First-principles data

FeTeBr7 (space group P1) by r²SCAN+U+rVV10 -> bulk-to-shear modulus ratio 1.76, longitudinal wave speed c_L 2.26 km s⁻¹, S-wave velocity V_S 1.29 km s⁻¹, average sound velocity 1.43 km s⁻¹, T_Debye 133 K, minimal lattice thermal conductivity (k_min) 0.26 W m⁻¹ K⁻¹
Ti6RhPd5 (space group Immm) by DFT-r2SCAN -> E_form -0.58 eV/atom
Y2Zr3Ir2 (space group C2/m) by DFT-r2SCAN -> width of the hyperbolic frequency range 0.00 eV, average interband contribution to Im(ε) in the 800–2500 nm range 41
RbNa4Cu3F12 (space group Im-3) by DFT-r2SCAN -> net magnetization 0.10 Bohr magnetons per atom
CoPt6Ge (space group Fmmm) by r²SCAN with spin–orbit coupling -> MCA constant 0.49 MJ/m³, magnetic anisotropy energy (MAE) 0.36 meV per magnetic atom
MgNi5As3 (space group Cmcm) by DFT-r2SCAN -> 3d-projected electron count per Ni site in the occupied bands 8.9, centre of gravity of the occupied Ni 3d states with respect to the Fermi energy -2.19 eV, 4s-projected electron count per As site in the occupied bands 1.7, centre of gravity of the occupied As 4s states with respect to the Fermi energy -12.33 eV, 4p-projected electron count per As site in the occupied bands 4.0, centre of gravity of the occupied As 4p states with respect to the Fermi energy -4.82 eV
MgFeV(P2O7)2 (space group P1) by r²SCAN+U -> conduction-band density-of-states effective mass 21 mₑ, electron effective density of states (Nc) at 300 K 2.4e+21 cm⁻³, spacing of the two lowest conduction bands in the spin channel of the CBM 0.03 eV, energy offset to the CBM of the other spin channel 1.93 eV, hole effective mass 20 mₑ, valence band DOS mass 9.0 mₑ
Mg2Ir3Ge (space group R-3m) by DFT-r2SCAN -> Re ε_r at 633 nm wavelength -2.0, Im(ε) at 633 nm 25
Ca3SiP4 (space group Pnma) by DFT-r2SCAN -> elastic constant C44 22.6 GPa, elastic constant C55 24.3 GPa, elastic constant C66 46.1 GPa
Ti4CrZn3 (space group P4/mmm) by DFT-r2SCAN -> 3d-projected electron count per Ti site in the occupied bands 3.1, centre of gravity of the occupied Ti 3d states with respect to the Fermi energy -1.46 eV, 3d-projected electron count per Cr site in the occupied bands 5.2, centre of gravity of the occupied Cr 3d states with respect to the Fermi energy -1.57 eV, 3d-projected electron count per Zn site in the occupied bands 9.9, centre of gravity of the occupied Zn 3d states with respect to the Fermi energy -7.24 eV
SrMnSnBr6 (space group P-31c) by r²SCAN+U+rVV10 shifted to the HSE06 gap -> photon energy at which the direct absorption coefficient reaches 1 μm⁻¹ 3.56 eV, calculated E_onset − E_g 0.05 eV, photon energy at which the direct absorption coefficient reaches 10 μm⁻¹ 3.82 eV, absorption coefficient at 589 nm from direct transitions 0.00 per μm, maximum theoretical PV efficiency for a 0.5-micrometer-thick absorber (direct absorption only) 1.0 %
CsAlP2TeS6 (space group C2) by r²SCAN+rVV10 shifted to the HSE06 gap -> principal refractive index at 589 nm (axis inclined 3° to c) 2.15, principal refractive index at 589 nm (axis close to the bc-plane normal) 2.54, refractive index n_b at 589 nm 2.54
Sc2SbN (space group P4/nmm) by DFT-r2SCAN -> Re ε_r at 633 nm wavelength 9.4, Im(ε) at 633 nm 11
RaMnO3 (space group P63/mmc) by r²SCAN+U -> E_above_hull 0.0 meV atom⁻¹, density 7.54 g/cm³, formation enthalpy with spin-orbit coupling -2.485 eV/atom
K3ScSb2 (space group Ibam) by r²SCAN+rVV10 -> bulk-to-shear modulus ratio 1.94, longitudinal wave speed c_L 3.09 km s⁻¹, S-wave velocity V_S 1.71 km s⁻¹, average sound velocity 1.90 km s⁻¹, T_Debye 167 K, minimal lattice thermal conductivity (k_min) 0.31 W m⁻¹ K⁻¹
SrPa(BO3)2 (space group R-3) by DFT-r2SCAN -> volume per atom 13.6 Å³/atom
Sc3GaS2 (space group Immm) by DFT-r2SCAN -> ρλ along the worst axis 39.1 ×10⁻¹⁶ Ω m²
K2MgZrSe4 (space group P2/m) by DFT-HSE06 -> calculated band gap 1.58 eV
Y2CBi (space group R-3m) by DFT-r2SCAN -> color coordinate L* 77, colour parameter a* -2, CIE 1976 b* coordinate 2, C* 3
La6CmO12 (space group R-3) by DFT-r2SCAN -> CBM effective mass 3.40 mₑ
YNi5Sb3 (space group Cmcm) by DFT-r2SCAN -> unscreened Drude plasma frequency ħω_p 3.30 eV, minimum unscreened ħω_p over polarizations 2.24 eV, lowest-energy plasmon 16.75 eV, plasmonic FOM (−Re ε/Im ε) at 633 nm 0.04, total solar absorptance of an opaque surface 44 %, fraction of daylight transmitted by a 10-nm-thick film 32 %
Rb6AtCl5 (space group C2/m) by r²SCAN+rVV10 -> closest Rb–Cl contact distance 3.16 Å, closest Rb–At contact distance 3.56 Å
ScCu2Ge2 (space group I4/mmm) by DFT-r2SCAN -> shear elastic modulus 55.0 GPa, modulus of elasticity in tension 142 GPa, Poisson ratio 0.29, density 6.74 g/cm³, bulk modulus (K) 114 GPa, universal elastic anisotropy (A_U) 0.13
OF2 (space group Pnma) by r²SCAN+rVV10 -> 2p-projected electron count per O site in the occupied bands 3.6, occupied O 2p band centre relative to the VBM -4.86 eV, 2p-projected electron count per F site in the occupied bands 4.9, occupied F 2p band centre relative to the VBM -4.55 eV